DFT results

Crystal; Space group; Case; Method; Remark; Result
chromium hafnium niobium nitride (CrHf₄NbN₆); P-3m1; -1.2% uniaxial strain parallel to [0001]; GGA-PBEsol; doubtful; strain energy E_s 1.457 meV atom⁻¹
TaNiAl2; I-4m2; -1.5% uniaxial strain along [001]; EAM (force field); doubtful: it relaxed to a cell whose proportions differ from the given one's by over 8%; "strain energy E_s 0.316 meV atom⁻¹; uniaxial normal stress (compression negative) -0.447 GPa"
Ge7 Si4 Sn1; P3m1; biaxial ε_∥ = +3%, (0001) plane; DFT-LDA; -; "strain energy E_s 21.30 meV atom⁻¹; average in-plane stress (tensile positive) 4.942 GPa"
Mo2 S3 Se5 W2; P3m1; biaxial ε_∥ = +0.8%, (0001) plane; PET-OMAD-S+D3(BJ) (machine-learned potential); -; "strain energy E_s 1.908 meV atom⁻¹; average in-plane stress (tensile positive) 2.117 GPa"
NbMoPt4Si6; Pm; -1.5% uniaxial strain along [010], other dimensions held; MACE-MPA-0 (machine-learned potential); -; "strain energy E_s 2.798 meV atom⁻¹; uniaxial normal stress (compression negative) -4.060 GPa"
potassium lanthanum hafnium oxide (KLaHf₂O₆); I-42m; +3% uniaxial strain parallel to [001]; vdW-DF; -; "strain energy E_s 9.069 meV atom⁻¹; uniaxial normal stress (compression negative) 6.415 GPa"
indium iodide (InI); -; sheet, uniaxially strained in-plane by -0.5%, normal to a shortest lattice vector; DFT-LDA; -; "strain energy E_s 0.034 meV atom⁻¹; uniaxial stress as force per unit width (positive for tension) -0.033 N/m"
indium gallium aluminum oxide (In₂GaAlO₆); R3; +2.25% shear deformation between [1-100] and [0001]; GGA-PBE; -; "strain energy E_s 1.178 meV atom⁻¹; shear stress component 1.520 GPa"